Simulation summary

LaZn5P (space group P4/mmm) / HISS+SOC / theoretical band gap: 0.0 eV
Sr3Al2As4 (space group C2/c), +0.75% biaxial strain in the (100) plane / DD-PBE0 / theoretical band gap: 1.8 eV
Pb$_{3}$Ca (space group No. 221) / DFT (LDA) / theoretical band gap: 0.0 eV [measured: band gap 0 eV (L1_2, a metal, no gap)]
Ir$_{5}$Ru (space group No. 65), +3% biaxial strain in the (001) plane, other dimensions held / DFT (r2SCAN) / theoretical band gap: 0.0 eV
TiSi$_{2}$C$_{3}$ (space group No. 156), at 5 GPa / vdW-DF-cx / theoretical band gap: 0.9 eV
GaAlB2Sb4 (space group Cm) / hybrid DFT (HSE06) / theoretical band gap: 0.6 eV
IrTaHf$_{2}$O$_{8}$ (space group No. 35) / HSEsol / theoretical band gap: 2.2 eV
AuPdTi$_{4}$ (space group No. 65) / HISS / theoretical band gap: 0.0 eV
Au$_{2}$ScMgSi$_{2}$ (space group No. 187) / r2SCAN-L / theoretical band gap: 0.0 eV
Cu$_{2}$S (space group No. 63) / DFT (LDA) / theoretical band gap: 0.0 eV [measured: Cu2S (chalcocite, P21/c): band gap 1.2 eV (direct)]
BCT-ZnO / hybrid DFT (HSE06) / theoretical band gap: 2.5 eV [measured: ZnO (phase not stated): band gap 3.37 eV (intrinsic ZnO)]
ZnGeP2 (space group I-42d), on the lattice of ZnGeAs2 / TM / theoretical band gap: 0.9 eV [measured: unstrained ZnGeP2 (chalcopyrite, I-42d): band gap 2.2 eV (298 K)]
Hg5SSe4 (space group R3m) / sX-LDA / theoretical band gap: 0.0 eV
Li9NSe3 (space group Pm-3m), on the lattice of Li9NS3 / hybrid DFT (HSE06) / theoretical band gap: 3.2 eV
GePbC$_{3}$ (space group No. 166) / rev-vdW-DF2 / theoretical band gap: 0.0 eV
AlAg$_{5}$ (space group No. 189) / hybrid DFT (HSE06) / theoretical band gap: 0.0 eV
Zn$_{3}$SSe$_{2}$ (space group No. 119), +2.4% biaxial strain in the (001) plane / TASK / theoretical band gap: 2.9 eV
SiBr$_{2}$Cl (space group No. 12) / rVV10 / theoretical band gap: 3.8 eV
Mo$_{3}$AsP$_{2}$ (space group No. 187), on the lattice of Ta3AsP2 / DFT-PBEsol / theoretical band gap: 0.0 eV
AlZnAsO (space group No. 29) / DD-r2SCANH / theoretical band gap: 1.8 eV
Cs5AgI4 (space group I4/mmm) / hybrid DFT (HSE06) / theoretical band gap: 2.1 eV
PtFe$_{3}$B$_{2}$ (space group No. 42) / hybrid DFT (HSE06) / theoretical band gap: 0.0 eV
rock-salt HfN (space group No. 225) / vdW-DF-cx / theoretical band gap: 0.0 eV [measured: band gap 0 eV (a metal, no gap)]
Cd$_{5}$MgS$_{6}$ (space group No. 8), -3.6% biaxial strain in the (010) plane, other dimensions held / DD-RSH-CAM / theoretical band gap: 3.2 eV